Computed values

Q: What does rigid-ion Morse (force field) give for orthorhombic ordered Zr$_{0.5}$Ti$_{0.5}$O$_2$ (Pmn2$_1$) (-1% equibiaxial strain in (001))?
A: The volume is 19 Å³ per atom.